alpha-Al2O3, P_Al, net spin 1 μB at charge -1 and 0 μB at charge -2 | HSE (remark: such values missed their lab check) | relaxation energy (charge -1, from the geometry of charge -2) 1.85 eV | Huang Rhys factor (charge -1, from the geometry of charge -2) 37 | effective phonon energy (charge -1, along the -1/-2 configuration coordinate) 44 meV | relaxation energy (charge -2, from the geometry of charge -1) 1.67 eV | Huang Rhys factor (charge -2, from the geometry of charge -1) 34 | effective phonon energy (charge -2, along the -1/-2 configuration coordinate) 42 meV
monoclinic HfO2, As_Hf, net spin 1 μB at charge 0 and 0 μB at charge -1 | HSE (remark: one charge is never the lowest (negative U); such values missed their lab check) | relaxation energy (charge 0, from the geometry of charge -1) 0.99 eV | Huang Rhys factor (charge 0, from the geometry of charge -1) 23 | effective phonon energy (charge 0, along the 0/-1 configuration coordinate) 37 meV | relaxation energy (charge -1, from the geometry of charge 0) 1.22 eV | Huang Rhys factor (charge -1, from the geometry of charge 0) 28 | effective phonon energy (charge -1, along the 0/-1 configuration coordinate) 38 meV
4H-SiC in P63mc, vacancy of C next to a vacancy of Si, on the hexagonal site of C and the quasi-cubic site of Si, net spin 0 μB at charge -2 and 1 μB at charge -3 | r²SCAN (remark: one charge would lose its carrier to a band; such values missed their lab check) | relaxation energy (charge -2, from the geometry of charge -3) 0.42 eV | Huang Rhys factor (charge -2, from the geometry of charge -3) 10 | effective phonon energy (charge -2, along the -2/-3 configuration coordinate) 36 meV | relaxation energy (charge -3, from the geometry of charge -2) 0.43 eV | Huang Rhys factor (charge -3, from the geometry of charge -2) 10 | effective phonon energy (charge -3, along the -2/-3 configuration coordinate) 37 meV
diamond cubic Si, Mg_Si, net spin 1 μB at charge -1 and 0 μB at charge -2 | DD-r2SCAN (remark: such values missed their lab check) | relaxation energy (charge -1, from the geometry of charge -2) 0.12 eV | Huang Rhys factor (charge -1, from the geometry of charge -2) 4.7 | effective phonon energy (charge -1, along the -1/-2 configuration coordinate) 26 meV | relaxation energy (charge -2, from the geometry of charge -1) 0.16 eV | Huang Rhys factor (charge -2, from the geometry of charge -1) 5.3 | effective phonon energy (charge -2, along the -1/-2 configuration coordinate) 30 meV
α-quartz SiO2 in P3221, As on Si's site next to interstitial H, net spin 1 μB at charge -1 and 0 μB at charge -2, in a metastable form at charge -1 | HSE (remark: one charge is never the lowest (negative U); the pair isn't bound at some charges; such values missed their lab check) | relaxation energy (charge -1, from the geometry of charge -2) 1.86 eV | Huang Rhys factor (charge -1, from the geometry of charge -2) 51 | effective phonon energy (charge -1, along the -1/-2 configuration coordinate) 32 meV | relaxation energy (charge -2, from the geometry of charge -1) 1.91 eV | Huang Rhys factor (charge -2, from the geometry of charge -1) 71 | effective phonon energy (charge -2, along the -1/-2 configuration coordinate) 23 meV
ordered Ge0.25Si0.75 in P-4m2, Mn_Si, an ordered alloy, on the 2g site with 2 Si + 2 Ge neighbours at a mean 2.38 Å | DD-RSH-CAM (remark: unreliable, as a larger cell changes the relaxation energy greatly; this method missed its lab check on levels) | relaxation energy (electron capture at charge 0) 0.10 eV | mean phonon energy (electron capture at charge 0) 29 meV
wurtzite AlN in P63mc, Va_N, net spin 0 μB at charge +3 and 1 μB at charge +2 | DD-r2SCAN (remark: such values missed their lab check) | relaxation energy (charge +3, from the geometry of charge +2) 1.16 eV | Huang Rhys factor (charge +3, from the geometry of charge +2) 28 | effective phonon energy (charge +3, along the +3/+2 configuration coordinate) 37 meV | relaxation energy (charge +2, from the geometry of charge +3) 1.27 eV | Huang Rhys factor (charge +2, from the geometry of charge +3) 28 | effective phonon energy (charge +2, along the +3/+2 configuration coordinate) 41 meV
InGaZnO4 in P2/m, Va_Ga-H_i, with its cations ordered, net spin 0 μB at charge 0 and 1 μB at charge -1, in a metastable form at charge 0 | r²SCAN (remark: one charge is never the lowest (negative U); a lower electronic state was found; such values missed their lab check) | relaxation energy (charge 0, from the geometry of charge -1) 0.30 eV | Huang Rhys factor (charge 0, from the geometry of charge -1) 5.5 | effective phonon energy (charge 0, along the 0/-1 configuration coordinate) 23 meV | relaxation energy (charge -1, from the geometry of charge 0) 0.33 eV | Huang Rhys factor (charge -1, from the geometry of charge 0) 6.1 | effective phonon energy (charge -1, along the 0/-1 configuration coordinate) 27 meV
α-GaN, Ti_i, net spin 0 μB at charge +4 and 1 μB at charge +3 | r²SCAN (remark: such values missed their lab check) | relaxation energy (charge +4, from the geometry of charge +3) 0.62 eV | Huang Rhys factor (charge +4, from the geometry of charge +3) 16 | effective phonon energy (charge +4, along the +4/+3 configuration coordinate) 34 meV | relaxation energy (charge +3, from the geometry of charge +4) 0.70 eV | Huang Rhys factor (charge +3, from the geometry of charge +4) 18 | effective phonon energy (charge +3, along the +4/+3 configuration coordinate) 33 meV
bixbyite In2O3 in Ia-3, vacancy of In, on the In site with 6 O neighbours at a mean 2.19 Å, net spin 0 μB at charge -1 and 1 μB at charge -2, in a metastable form at charge -1 | r²SCAN (remark: one charge is never the lowest (negative U); a lower electronic state was found; less sure for a partly filled level; such values missed their lab check) | relaxation energy (charge -1, from the geometry of charge -2) 0.34 eV | Huang Rhys factor (charge -1, from the geometry of charge -2) 7.8 | effective phonon energy (charge -1, along the -1/-2 configuration coordinate) 25 meV | relaxation energy (charge -2, from the geometry of charge -1) 0.31 eV | Huang Rhys factor (charge -2, from the geometry of charge -1) 6.6 | effective phonon energy (charge -2, along the -1/-2 configuration coordinate) 27 meV
zinc-blende Si0.5Ge0.5, Si_i, an ordered alloy, net spin 0 μB at charge +2 and 1 μB at charge +1 | r²SCAN (remark: it has rearranged away from the named sites; one charge is never the lowest (negative U); such values missed their lab check) | relaxation energy (charge +2, from the geometry of charge +1) 0.86 eV
monoclinic ZrO2 in P21/c, S on O's site, on the O site with 3 Zr neighbours at a mean 2.09 Å, net spin 0 μB at charge +4 and 1 μB at charge +3 | HISS (remark: it has rearranged away from the named sites; one charge is never the lowest (negative U); a lower electronic state was found; such values missed their lab check) | relaxation energy (charge +4, from the geometry of charge +3) 3.27 eV | relaxation energy (charge +3, from the geometry of charge +4) 1.79 eV
zinc-blende GaAs in F-43m, interstitial Ni, net spin 1 μB at charge +1 and 0 μB at charge 0, in a metastable form at charge 0 | HISS (remark: such values missed their lab check) | relaxation energy (charge +1, from the geometry of charge 0) 0.26 eV | relaxation energy (charge 0, from the geometry of charge +1) 0.69 eV
β-Si3N4, C_Si-H_i, net spin 1 μB at charge 0 and 0 μB at charge -1, in a metastable form at charge -1 | r²SCAN (remark: one charge is never the lowest (negative U); it has rearranged away from the named sites; such values missed their lab check) | relaxation energy (charge 0, from the geometry of charge -1) 1.97 eV | Huang Rhys factor (charge 0, from the geometry of charge -1) 26 | effective phonon energy (charge 0, along the 0/-1 configuration coordinate) 71 meV | relaxation energy (charge -1, from the geometry of charge 0) 1.34 eV | Huang Rhys factor (charge -1, from the geometry of charge 0) 28 | effective phonon energy (charge -1, along the 0/-1 configuration coordinate) 44 meV
zircon-type HfSiO4, H_i, net spin 0 μB at charge +1 and 1 μB at charge 0 | DD-r2SCAN (remark: one charge is never the lowest (negative U); such values missed their lab check) | relaxation energy (charge +1, from the geometry of charge 0) 4.82 eV | relaxation energy (charge 0, from the geometry of charge +1) 1.40 eV
HfZrO4 in Pc, Cu on Hf's site, net spin 1 μB at charge -2 and 0 μB at charge -3 | HISS (remark: such values missed their lab check) | relaxation energy (charge -2, from the geometry of charge -3) 1.21 eV | Huang Rhys factor (charge -2, from the geometry of charge -3) 29 | effective phonon energy (charge -2, along the -2/-3 configuration coordinate) 37 meV | relaxation energy (charge -3, from the geometry of charge -2) 1.17 eV | Huang Rhys factor (charge -3, from the geometry of charge -2) 31 | effective phonon energy (charge -3, along the -2/-3 configuration coordinate) 32 meV